BaSn3 in Pm-3m, #221 by WC -> lowest optical phonon at the zone centre (negative if imaginary) -54.47 cm⁻¹
MnCo7 in P4/mmm, #123 by MEAM (force field) -> lowest optical phonon at the zone centre (negative if imaginary) 73.36 cm⁻¹
normal spinel MnGa2O4 by MACE-MPA-0+D3(BJ) (machine-learned potential) -> lowest optical phonon at the zone centre (negative if imaginary) 120.2 cm⁻¹
Ta4GeC3 in P-43m, #215 by PET-MAD-S 1.6 (machine-learned potential) -> lowest optical phonon at the zone centre (negative if imaginary) 96.75 cm⁻¹